Computed values

Within r²SCAN+rVV10, Hf(NO3)4 adsorbed on a full inhibitor layer of butanethiol (bound by BuSH + OH* → C4H9S* + H2O; 3.3 per nm²) on a-HfO<sub>2</sub> with an OH site density of 6.7 sites/nm² (lateral cell area: 1.19 nm²) (remark: one patch of a glass that a learned potential made) is found to have a closest approach of the molecule's O to any surface H atom of 2.22 Å, a closest approach of the molecule's O to any surface Hf atom of 2.70 Å, a shortest distance from the molecule's Hf to an inhibitor's S of 2.66 Å, a vertical position of the precursor's Hf atom relative to the topmost non-hydrogen atom of the unperturbed layer, positive above of -1.4 Å and a net Bader charge on the adsorbed molecule of -0.28 e.
Mo(CO)6 adsorbed on a full inhibitor layer of hexanethiol (bound by HexSH → C6H13S* + ½ H2; 5.6 per nm²) on clean TiN(100) (lateral cell area: 1.78 nm²) was studied in optB88-vdW//r²SCAN+rVV10 (remark: not checked against measurements; its electronic state is in doubt), where its adsorption energy for molecular (undissociated) adsorption, negative if favorable equals -0.43 eV.
The reaction O-H* + HfCl4 → O-HfCl3* + HCl at a full inhibitor layer of (dimethylamino)dimethyl(octyl)silane (bound by SiMe2(nOct)(NMe2) + H* → SiC10H23* + C2H7N; 2.8 per nm²), less one molecule per cell, on a-SiO<sub>2</sub> with an OH site density of 4.1 sites/nm² (1.45 nm² supercell, gas pressure 10 Pa) was studied in transition-state theory on HSE06-D3(BJ)//r²SCAN+rVV10 (remark: not checked against measurements; an unconfirmed saddle; one patch of a glass that a learned potential made; the reference layer relaxed to a lower form; the separated products may be too high; the slab has a lower form; with estimated vibrations), where its log10 of the net rate per site in s⁻¹ at 150 °C, ignoring competing reactions equals 1.5, its log10 of the net rate per site in s⁻¹ at 250 °C, ignoring competing reactions equals 1.2 and its log10 of the net rate per site in s⁻¹ at 350 °C, ignoring competing reactions equals 1.0.